orthorhombic ordered PdIn₀.₅Al₁.₅ (space group Fmm2, No. 42) | MACE-MPA-0 (machine-learned potential) | bulk modulus 97 GPa
cubic scandium (space group Fm3̄m, No. 225) | DFT-PBEsol | bulk modulus 54 GPa [expt.: Sc (α, hcp, P63/mmc): bulk modulus = 56.7 GPa (300 K)]
tetragonal MgTe₃ (space group P4̄2₁m, No. 113) | PET-OMat-S (machine-learned potential) | bulk modulus 18 GPa
FeMnNi (space group P3m1) | PET-OMat-S (machine-learned potential) | bulk modulus 123 GPa